Computed values

Within DFT (PBE), LiLaTe2 (Pnma) is found to have a density of 4.78 g/cm³, an energy relative to competing phases of 44 meV per atom and an atomisation energy per atom of 4.02 eV per atom.
Mn4Ir4H (P4/mmm) was studied in r2SCAN meta-GGA, where its density equals 14.75 g/cm³, its atomisation energy per atom equals 5.23 eV per atom and its DOS at the Fermi level equals 0.575 per eV per atom.
Within r2SCAN meta-GGA, Y4Fe3IrSi4 (P-4m2) is found to have a density of 6.27 g/cm³, an energy relative to competing phases of 68 meV per atom, an atomisation energy per atom of 5.36 eV per atom and a DOS at the Fermi level of 0.56 per eV per atom.
Within DFT (PBE), ZrNCl3 (Immm) is found to have a density of 2.13 g/cm³, an energy relative to competing phases of 311 meV per atom and an atomisation energy per atom of 4.45 eV per atom.